Simulation summary

Q: What does DFT-r2SCAN give for BaPd4B [Pnma]?
A: The enthalpy of formation is -0.52 eV per atom.

Task: estimate the DFT-r2SCAN result for La2FeGaO6 [P2_1/c].
Answer: enthalpy of formation -2.87 eV per atom

Task: estimate the r²SCAN+rVV10 result for Ca2(Se2O5)(SeO3) [P-1].
Answer: cell volume per atom 14.6 Å3/atom

Q: What does the study of adsorption in HSE06 (starting from r²SCAN+rVV10's structures) give for the (103) face of TlHo3Te2 [Immm]?
A: The Ead of H using HSE06 is -0.27 eV.